DFT results

r2SCAN meta-GGA gives In₃Ca₄Ge (space group Pmm2, no. 25) a Ca 3d projected DOS at the Fermi level (states/eV per Ca atom) of 0.34, an In 5s projected DOS at the Fermi level (states/eV per In atom) of 0.024, an In 5p projected DOS at the Fermi level (states/eV per In atom) of 0.65, a Ge 4s projected DOS at the Fermi level (states/eV per Ge atom) of 0.005 and a Ge 4p projected DOS at the Fermi level (states/eV per Ge atom) of 0.29.
r2SCAN+rVV10 gives Ca2La2Sb2N (space group I4/mmm) a Ca 3d projected DOS at the Fermi level (states/eV per Ca atom) of 0.17, a La 5d projected DOS at the Fermi level (states/eV per La atom) of 1.20, a La 4f projected DOS at the Fermi level (states/eV per La atom) of 0.10, a Sb 5s projected DOS at the Fermi level (states/eV per Sb atom) of 0.002, a Sb 5p projected DOS at the Fermi level (states/eV per Sb atom) of 0.051 and a N 2p projected DOS at the Fermi level (states/eV per N atom) of 0.090.